* Ba2InSbSe5 in Cmc21, uniaxial ε_[001] = +2.25%, ε⊥ = 0: PBE0@PBE calculated smallest direct gap 2.656 eV
* CoPdPt in P3m1: MACE-MPA-0 (machine-learned potential) (remark: without LO-TO splitting) top optical phonon 233 cm-1
* CaCr2PAs in I4mm: PW91 density of states within about 0.2 eV of the Fermi level 0.893 states/eV per atom, spin polarisation near the Fermi level 30.26 %, largest spin moment on one atom 1.210 μB
* Co2Ni2Cu4Al7 in P3m1: MACE-MPA-0 (machine-learned potential) energy of formation -0.2 eV/atom
* ilmenite-type MnSnO3 in R-3, -3% biaxial strain in the (0001) plane: DFT (PBEsol) strain normal to the (0001) plane 3.411 %
* Zn2SiO4 in I4/mmm: DFT (PBE) (remark: without LO-TO splitting) top optical phonon 809 cm-1
* NiIn2SnO6 in P-6m2: PBE+U density of states within about 0.2 eV of the Fermi level 0.125 states/eV per atom
* P, 2D form, in-plane εxx = εyy = +1.6%: vdW-DF-C09 electron affinity 4.2 eV